We ran DFT-HSE06 on the Ti 2p3/2 core level of cubic CaTiO3 [Pm-3m] and found that its EB referred to the valence-band maximum (VBM) is 455.42 eV.